formula, functional, remark, forward activation barrier from the adsorbed reactant [eV]
CH2CC* → CHCC* + H* on Co(0001), rev-vdW-DF2, this method missed its lab check, 0.85